Calculated properties

According to DFT-r2SCAN, a (100)-oriented surface of PtSnTe (space group Pca2<sub>1</sub>) (outermost layer SnTe, subsurface 2 Pt) has a work function Φ of 4.68 eV.
At the DFT-r2SCAN level, a (110)-oriented surface of ZnInAlO<sub>4</sub> (space group Cmcm) (outermost layer ZnAl, subsurface O, from the bulk band edges) shows an IP of 6.30 eV.